Computed values

crystal & case & theory & remark & result \\
\hline
non-crystalline InGaZnO$_{4}$ formed by cooling at 3 kelvin per picosecond & In atom (neighbours O at 2.03, 2.19, 2.24, 2.26, 2.29 and 2.30 Å; nearest metal Zn at 3.21 Å; 2.68 Å from the defect) at interstitial H (charge +1; as a hydroxyl; nearest metals Ga at 2.5 Å, Ga at 2.6 Å, In at 2.6 Å, In at 2.7 Å and In at 2.7 Å) & LAK on r²SCAN geometries & such values missed their lab check, which had only other elements; a learned potential made the glass & ¹¹⁵In NMR quadrupolar coupling parameter C_Q -211 MHz; quadrupole asymmetry parameter η 0.79 \\
the gas-phase ion-pair formation e⁻ + SiH3(NsBu2) → SiH3⁻ + NsBu2⁺ (rearranged) + e⁻ & - & ωB97M-V//ωB97X-D3(BJ) & not checked against measurements & thermodynamic threshold energy at 0 K 6.80 eV \\
wurtzite-type CoO(0001) surface with a bridging OH coverage of 5.7 nm⁻² (model of the native oxide of Co) & reaction O-H* + Ru(EtCp)2 → O-Ru(EtCp)* + EtCpH (Ru(EtCp)2 = bis(ethylcyclopentadienyl)ruthenium) at a full inhibitor layer of aniline (bound by aniline + OH* → C6H6N* + H2O; 3.6 per nm²), 1.40 nm² cell & rev-vdW-DF2//r²SCAN+rVV10 & not checked against measurements; a higher saddle may lie on the way; an unconfirmed saddle; other bonds change too; this method nearly closes the oxide's gap & apparent barrier (transition state vs. separated reactants) 2.49 eV; activation barrier from the adsorbed state 3.10 eV; ΔE$_{TS}$, inhibited minus uninhibited surface, each at its best site 1.45 eV \\
bare W(100) surface & one impact of a neutral 15 eV He atom, incident along the normal, on a line that passes 0.19 Å from W 1.5 Å below the top and 0.21 Å from W 4.7 Å below the top, slab at 0 K, depths below the host's highest atom, negative above it & r²SCAN molecular dynamics & one trajectory, not a mean & kinetic energy of the target slab 0.5 fs into the simulation 0.00 eV; kinetic energy of the target slab 2.9 fs into the simulation 0.00 eV; kinetic energy of the target slab 5.4 fs into the simulation 0.00 eV; kinetic energy of the target slab 7.9 fs into the simulation 0.00 eV; kinetic energy of the target slab 10.6 fs into the simulation 0.01 eV; kinetic energy of the target slab 14.2 fs into the simulation 0.22 eV \\
gas-phase reaction SnMe2(NH2)2 → SnMe(NH2)2 + Me & - & a collision-limit estimate on r²SCAN-D4//PBE0-D3(BJ) & not checked against measurements & log10(k∞,max/s⁻¹) at 200 °C -8.2; log10(k∞,max/s⁻¹) at 300 °C -3.5; log10(k∞,max/s⁻¹) at 400 °C -0.2 \\
dissociative electron ionisation of isolated MoH$_{6}$ to MoH$_{5}$⁺ + H + 2e⁻ (cation rearranged) & - & B2GP-PLYP-D3(BJ)//ωB97X-D3(BJ) & not checked against measurements & thermodynamic threshold energy at 0 K 9.97 eV \\
gaseous Pd(OH)2 & name: dihydroxopalladium & ωB97M-V//ωB97X-D3(BJ) & the singlet is spin-contaminated, so the true gap is probably about twice this & E(singlet) − E(triplet) 0.20 eV \\
the reactant complex of the gas-phase ligand exchange Pt(CH3)3Cp + BH3 → PtH(CH3)2Cp + BH2CH3 & singlet & r²SCAN-D4//ωB97X-D3(BJ) & not checked against measurements & H(298 K) − ΣH(free reactants, 298 K) -65.3 kJ/mol \\